First-principles data

When VRhPd2 in Pmmn, No. 59 is calculated with r²SCAN, the plasma frequency is 3.20 eV, the rms Fermi velocity is 3.20 ×10⁵ m/s, the resistivity times mean free path is 16.8 ×10⁻¹⁶ Ω m², the lowest plasma frequency is 2.22 eV, the highest plasma frequency is 3.71 eV and the resistivity times mean free path along best axis is 13.0 ×10⁻¹⁶ Ω m².